Simulation summary

Within PBEsol, Pb<sub>2</sub>Fe<sub>2</sub>LaCe (space group P4mm, #99) (remark: doubtful) is found to have a theoretical electronic band gap of 0.00 eV.

Within TPSS, HfZrO4 (space group C2/m) (C2/m order with 25% unlike pairs) is found to have a theoretical electronic band gap of 4.27 eV.

TiAg<sub>2</sub>BaSe<sub>4</sub> (space group I222, #23) (ε<sub>biax</sub> = -1% in the (001) plane) was studied in PBE (remark: doubtful: so small a gap may close between the k-points), where its theoretical electronic band gap equals 0.07 eV.

Within HSE06@PBE, HfSnSr<sub>2</sub>O<sub>6</sub> (space group Fm-3m, #225) is found to have a theoretical electronic band gap of 5.48 eV.

Within PBE, CoPtOSe (space group R3m, #160) (uniaxial strain ε = +3% along [11-20]) is found to have a theoretical electronic band gap of 0.00 eV.

Within revPBE, CoPt3GeSi3 (space group Pm) (+0.75% uniaxial strain along [100]) is found to have a theoretical electronic band gap of 0.00 eV.

Mg2Zn2SeTe3 (space group Pm) (+1% biaxial strain in the (001) plane) was studied in PBE+D3, where its theoretical electronic band gap equals 0.84 eV.

ScTaN2 (space group P63/mmc) was studied in PBE, where its theoretical electronic band gap equals 0.00 eV.

Within PBEsol, Li<sub>4</sub>Cl<sub>3</sub>Br (space group C2/m, #12) (ε<sub>biax</sub> = -2.4% in the (010) plane) is found to have a theoretical electronic band gap of 5.74 eV.

Ga<sub>5</sub>InAs<sub>6</sub> (space group P31m, #157) was studied in r2SCAN, where its theoretical electronic band gap equals 0.75 eV.

Within rev-vdW-DF2, SnGeSe<sub>2</sub> (space group Pmc2<sub>1</sub>, #26) (uniaxial strain ε = -1% along [100]) is found to have a theoretical electronic band gap of 0.55 eV.

Within GW (G0W0@PBE), CuAu-ordered GaAlAs2 (space group P-4m2) is found to have a theoretical electronic band gap of 1.35 eV.

GeSi5C5Sn (space group P3m1) (-1% biaxial strain in the (0001) plane) was studied in GFN1-xTB (tight binding), where its theoretical electronic band gap equals 0.00 eV.

Within PBEsol, HgAs<sub>2</sub>O<sub>6</sub> (space group P-31m, #162) (ε<sub>biax</sub> = +1.5% in the (0001) plane) is found to have a theoretical electronic band gap of 0.54 eV.

Within vdW-DF-cx, ZnGe3O7 (space group C2) is found to have a theoretical electronic band gap of 2.31 eV.

Ga<sub>5</sub>As<sub>4</sub>Sb (space group Imm2, #44) was studied in PBE+D3, where its theoretical electronic band gap equals 0.24 eV.